Simulation summary

Sr2CuO3 [Immm, No. 71], substitutional palladium on the copper site (Pd_Cu), substituted fraction x = 1/5; HSE06; density of states within about 0.4 eV of the Fermi energy: 0.055 states/eV per atom
CsRbCd2Sb2 [P-3m1], Sn substituting for Sb, 1 in 8; LDA (remark: doubtful: it includes the strain energy of another functional's geometry); substitutional energy: 1.08 eV
H6Cu3NiO6Cl2 [R-3m, No. 166]; LDA; density of states within about 0.4 eV of the Fermi energy: 0.449 states/eV per atom; largest local spin magnetic moment μ_spin: 0.000 μ_B
CaScAsO [Pmma], neutral As-on-Sc antisite, 32-atom cell, from the pure elements; vdW-DF-cx (remark: doubtful: it includes the strain energy of another functional's geometry); formation energy: 4.90 eV
pyrite-type SnO2 [Pa-3, No. 205], substitutional silicon on the oxygen site (Si_O), substituted fraction x = 1/16; DD-RSH-CAM (remark: doubtful); theoretical largest spacing between adjacent energy levels near the Fermi level: 1.750 eV [measured: undoped SnO2 (rutile, P42/mnm): band gap = 3.7 eV]
MgNiSi [P4/nmm], Cu substituting for Ni, 1 in 8; HSEsol; density of states within about 0.4 eV of the Fermi energy: 0.358 states/eV per atom
ordered AgGaSe1.5Te0.5 [C2, No. 5], substitutional antimony on the selenium site (Sb_Se) (site 1 of 2), substituted fraction x = 1/12; PBEsol (remark: doubtful); net spin magnetization integrated over the cell: 0.099 μ_B; largest local spin magnetic moment μ_spin: 0.022 μ_B
ordered HfSSe0.6Te0.4 [Cm, No. 8], neutral selenium antisite on the tellurium site (Se_Te) (site 1 of 2), 30 atoms/cell; r2SCAN+D3(BJ); average nearest-neighbor outward relaxation at the defect site: -0.036 angstrom; largest displacement magnitude among host-lattice atoms: 0.041 angstrom